Simulation summary

* Al2Zn (space group No. 164), neutral carbon interstitial, 24-atom cell, Zn-rich: DFT (PBE) (remark: doubtful: it includes the strain energy of another functional's geometry) formation energy 1.38 eV
* ordered Ga0.5In0.5Sb (space group No. 156), neutral indium vacancy, 36-atom cell, from the pure elements: DFT-LDA (remark: doubtful) formation energy 1.65 eV
* Ti3S5Se, neutral titanium vacancy (next to 5 S and 1 Se) in a sheet, 27-atom cell, from the pure elements: RPBE (remark: doubtful: it includes the strain energy of another functional's geometry) formation energy 5.49 eV
* rutile-type IrO2, neutral iridium vacancy, 24-atom cell, O-rich: DFT (PBE) (remark: doubtful: it includes the strain energy of another functional's geometry) formation energy 0.23 eV
* CuAl2 (space group No. 164), neutral copper self-interstitial, under +2% of biaxial strain in the (0001) plane ({111} on the underlying cubic axes), 27-atom cell, Al-rich: PBE+D3 (remark: doubtful: it includes the strain energy of another functional's geometry) formation energy 1.67 eV
* β-Si3N4, neutral nitrogen vacancy (site 1 of 2), 42-atom cell, Si-rich: optB88-vdW (remark: doubtful: it includes the strain energy of another functional's geometry) formation energy 3.69 eV
* Li2VAlO4 (space group Pmmn), neutral Li-on-V antisite, 32-atom cell, from the pure elements: r2SCAN+rVV10 formation energy -0.23 eV
* AlCu2ScO4 (space group No. 10), neutral scandium vacancy, 32-atom cell, from the pure elements: PET-OMat-S+D3(BJ) (machine-learned potential) formation energy 9.88 eV
* NbTaHfC3 (space group No. 156), neutral niobium vacancy, 24-atom cell, from the pure elements: rev-vdW-DF2 (remark: doubtful: it includes the strain energy of another functional's geometry) formation energy 5.92 eV
* C15 HfZn2 (space group Fd-3m), neutral Zn vacancy, 24-atom cell, Zn-rich: PET-OMAD-S (machine-learned potential) formation energy 1.90 eV
* Hf3Ge3N8 (space group No. 146), neutral hydrogen interstitial, 28-atom cell, from the pure elements: PET-OMat-S (machine-learned potential) formation energy -0.12 eV
* VNbN2 (space group No. 25), neutral antisite niobium on the vanadium sublattice, 32-atom cell, from the pure elements: DFT (PBEsol) formation energy 0.04 eV
* ordered In0.5Ga0.5N (space group No. 160), neutral nitrogen vacancy (next to 3 Ga and 1 In), 28-atom cell, from the pure elements: SevenNet-l3i5 (machine-learned potential) formation energy 2.77 eV
* Zn5SSe3Te (space group Imm2), neutral Zn vacancy (site 2 of 5), 30-atom cell, from the pure elements: PBE+D3(BJ) (remark: doubtful: it includes the strain energy of another functional's geometry) formation energy 2.23 eV
* paraelectric SbSI (space group Pnma), neutral S vacancy, 24-atom cell, from the pure elements: PET-OMat-S+D3(BJ) (machine-learned potential) formation energy 1.66 eV
* CuPt-type In0.5Ga0.5As, neutral antisite indium on the gallium sublattice, 28-atom cell, from the pure elements: r2SCAN meta-GGA formation energy 0.01 eV
* W5S6Se4 (space group Cm), neutral Se-on-S antisite (site 4 of 6), 30-atom cell, from the pure elements: PBE+D3(BJ) formation energy 0.62 eV
* YInN2 (space group P4/mmm), neutral Y interstitial, 32-atom cell, from the pure elements: PET-OMAD-S (machine-learned potential) formation energy 2.13 eV
* Hf2Zr3N5 (space group C2/m), neutral N interstitial, 30-atom cell, from the pure elements: PET-OMAD-S (machine-learned potential) formation energy 3.17 eV
* NiCoSi4 (space group No. 166), neutral antisite nickel on the silicon sublattice (10-fold site), 24-atom cell, from the pure elements: DFT (PBEsol) formation energy 1.15 eV
* SnAl3Ni4 (space group No. 229), neutral tin vacancy, 32-atom cell, from the pure elements: r2SCAN meta-GGA (remark: doubtful) formation energy 1.27 eV
* Si3CGe2 (space group No. 156), neutral carbon vacancy, 24-atom cell, from the pure elements: SevenNet-l3i5 (machine-learned potential) formation energy -0.79 eV
* ordered Ta0.5Nb0.5N (space group No. 44), neutral tantalum vacancy, 32-atom cell, from the pure elements: PW91 (remark: doubtful: it includes the strain energy of another functional's geometry) formation energy 3.01 eV
* Mo4Se3S5 (space group Cm), neutral Se-on-Mo antisite (site 1 of 4), 24-atom cell, from the pure elements: PET-OMAD-S+D3(BJ) (machine-learned potential) formation energy 5.34 eV
* As2Se3 (space group C2/m), neutral Se vacancy (site 1 of 3), 30-atom cell, As-rich: DFT-LDA (remark: doubtful: it includes the strain energy of another functional's geometry) formation energy 1.36 eV
* Ba2OI2 (space group No. 72), neutral iodine vacancy, 30-atom cell, from the pure elements: MACE-MPA-0 (machine-learned potential) formation energy 3.02 eV
* Zn3BN3 (space group No. 123), neutral nitrogen vacancy (6-fold site), 28-atom cell, from the pure elements: MACE-MPA-0 (machine-learned potential) formation energy 0.99 eV
* Al3GaMg2O8 (space group No. 166), neutral antisite aluminum on the magnesium sublattice, 28-atom cell, from the pure elements: r2SCAN meta-GGA formation energy 2.70 eV
* diamond cubic Si (space group No. 227), neutral monovacancy, 54-atom cell, from the pure elements: WC (remark: doubtful: it includes the strain energy of another functional's geometry) formation energy 2.92 eV [expt.: Si (Fd-3m): vacancy formation energy 3.6 eV (error 0.2 eV)]
* BiSb3Se2Te4 (space group No. 8), neutral antisite bismuth on the selenium sublattice (6-fold site), 30-atom cell, from the pure elements: SevenNet-0+D3(BJ) (machine-learned potential) formation energy 0.94 eV
* NiPdSi (space group No. 157), neutral silicon vacancy (next to 6 Ni and 3 Pd), 27-atom cell, from the pure elements: PET-OMat-S (machine-learned potential) formation energy 3.00 eV
* Ti4CN3 (space group No. 164), neutral nitrogen vacancy (site 2 of 2), 32-atom cell, from the pure elements: PW91 (remark: doubtful: it includes the strain energy of another functional's geometry) formation energy 3.68 eV